HSE06 gives a neutral Y-on-Sb antisite (site 2 of 3) in Y6AsSb5 (C2/m) (36-atom cell) an average DOS within approximately ±0.4 eV of the Fermi level of 0.271 states/eV per atom. HSE03 gives the neutral Ag vacancy in Au2Ag (I4_1/amd, #141) (calculated in a cell of 24 atoms) an average DOS within approximately ±0.4 eV of the Fermi level of 0.272 states/eV per atom. r²SCAN gives a neutral Hg self-interstitial in β-Hg (calculated in a cell of 32 atoms) (remark: doubtful) an average DOS within approximately ±0.4 eV of the Fermi level of 0.184 states/eV per atom. PBEsol+D3 predicts that a SrCaHgAs2(010) slab (Cmc2_1, #36) (film 17.0 angstroms in thickness) has an electron affinity of 2.01 eV. PBEsol predicts that In2GaBNP3 (P1, #1) has a bulk modulus B of 102 GPa. r²SCAN predicts that Mo8Co5Ir3 (Fmm2) has an average DOS within approximately ±0.4 eV of the Fermi level of 0.858 states/eV per atom and a mixing energy relative to MoIr and MoCo in the Pmma structure of 13.53 meV atom⁻¹. PBEsol gives Pb3TeSeBr2 (P-1, #2) a computed band-gap energy of 0.82 eV. r2SCAN+rVV10 predicts that the neutral Co vacancy in Co2PtNiAl4 (R-3m, #166) (calculated in a cell of 32 atoms) (remark: doubtful) has an average DOS within approximately ±0.4 eV of the Fermi level of 0.249 states/eV per atom, a spin polarisation near the Fermi level of 9.60 %, a total magnetic moment per cell of 7.677 μB and a largest local magnetic moment (spin contribution) of 1.316 μB. MACE-MPA-0 (machine-learned potential) predicts that Sb substituting for S in Rb2Zn3S4 (Ibam) (1 in 16) has an energy of substitution of 2.33 eV. PBEsol gives the (311) surface of Pu3Ga (Pm-3m) (6.7 Å film) (remark: not the ground state) an average DOS within approximately ±0.2 eV of the Fermi level of 4.160 states/eV per atom, a spin polarisation near the Fermi level of 78.62 % and a largest local magnetic moment (spin contribution) of 5.304 μB. PET-OMat-S (machine-learned potential) predicts that ordered Ta0.875Nb0.125N (P-6m2, #187) has a VRH shear modulus G of 178.6 GPa, a Young's modulus E in the Hill approximation of 457.4 GPa, a maximum zone-centre phonon frequency ω_max of the modelled cell of 633.7 cm-1, a mixing energy relative to NbN and TaN in the P63/mmc structure of -3.779 meV atom⁻¹, a ν_VRH of 0.281 and a polycrystalline longitudinal sound velocity of 6.427 km s⁻¹. PBEsol gives a Zr2BTe(11-20) slab (P6_3/mmc, #194) (film 7.2 angstroms in thickness) an average DOS within approximately ±0.2 eV of the Fermi level of 0.556 states/eV per atom. r²SCAN predicts that Fe substituting for Co in Ir4CoAl5 (P4/mmm) (1 in 4) (remark: doubtful) has an average DOS within approximately ±0.4 eV of the Fermi level of 0.176 states/eV per atom, a spin polarisation near the Fermi level of 22.45 %, a total magnetic moment per cell of 1.421 μB and a largest local magnetic moment (spin contribution) of 1.001 μB. vdW-DF3-opt1 gives Ba4Sr2AlGaO2 (I4/mmm) a bulk modulus B of 39 GPa. r²SCAN gives ordered LuAl0.25Ga0.75C (Cm, #8) a cell volume per atom of 15.1 A^3/atom. optB86b-vdW predicts that the (0001) surface of Ti4Co3 (P63/m) (10.5 Å film) (remark: doubtful: it includes the strain energy of another functional's geometry) has a surface energy of 2.44 J/m^2. r2SCAN+SOC gives the (10-10) surface of Mg3Ru2PtSn3 (P-62m) (19.4 Å film) an electron work function of 4.16 eV. CAM-B3LYP predicts that a neutral Sr vacancy (6-fold site) in Sr3VSi2O8 (P-3m1) (42-atom cell) has a computed E_LUMO − E_HOMO of 5.249 eV, a total magnetic moment per cell of 7 μB and a largest local magnetic moment (spin contribution) of 2.425 μB. HISS predicts that P substituting for O (5-fold site) in Ba2LaNbO6 (C2/m) (1 in 24) (remark: doubtful) has a computed largest energy gap near the Fermi level of 1.912 eV. PBEsol predicts that a Nb atom occupying an Y lattice site in wakefieldite (YVO4) (substituted fraction x = 1/6) has an energy of substitution of 4.89 eV. r²SCAN predicts that ScPtZn (P31m, #157) has an average DOS within approximately ±0.4 eV of the Fermi level of 0.642 states/eV per atom. PBEsol predicts that P substituting for O (6-fold site) in Ca6TaO8 (I4/mmm) (1 in 16) has an energy of substitution of 5.20 eV. r2SCAN+SOC gives PdAu2Sn3 (R-3c, #167) an average DOS within approximately ±0.4 eV of the Fermi level of 0.353 states/eV per atom. r2SCAN+D3(BJ) predicts that BaSeAsPO8 (Cm, #8) (remark: doubtful) has a directionally averaged hole effective mass (harmonic mean) of 1.999 m_0. r²SCAN gives an Ag atom occupying a Cu lattice site in NbMo4Pt2Cu (P-4m2, #115) (substituted fraction x = 1/4) an a-axis length of 4.952 angstrom, a length of lattice vector c of 5.056 angstrom, a ⟨d⟩ from the doped site to its 14 NNs of 2.906 angstrom and a relative change in volume per atom of 0.882 %. HISS gives FeSbSe (P21/c) a computed band-gap energy of 1.17 eV. HSE06 predicts that a Ba atom occupying a Sr lattice site in Sr2CaAl9 (R-3m, #166) (substituted fraction x = 1/8) has an average DOS within approximately ±0.4 eV of the Fermi level of 0.339 states/eV per atom. PET-MAD-S 1.6 (machine-learned potential) gives the neutral F interstitial in SnSi11 (C222, #21) (24-site supercell, μ_Sn at the Sn-rich limit) a ΔEf of -1.93 eV. PBEsol+DMFT gives the (100) surface of ScPtPdZn (I-4m2) (6.1 Å film) a largest long-lived d-shell local moment in the paramagnetic state of 0.000 μB, a largest equal-time local magnetic moment of any d shell of 0.682 μB and a quasi-particle mass in units of the bare band mass of 1.001. r²SCAN predicts that the (100) surface of SrNiSi3 (I4mm) (8.3 Å film) has an electron work function of 3.75 eV. r2SCAN-L predicts that a SrMgZn(11-20) slab (P-6m2, #187) (film 4.8 angstroms in thickness) has an electron work function of 3.00 eV. r²SCAN gives a C atom occupying a B lattice site (next to 2 As and 2 Sb) in B5P2As2Sb (Imm2, #44) (substituted fraction x = 1/25) an a-axis length of 3.369 angstrom, a b lattice parameter of 3.367 angstrom, a length of lattice vector c of 23.94 angstrom, a ⟨d⟩ from the doped site to its 4 NNs of 2.112 angstrom and a relative change in volume per atom of -0.522 %.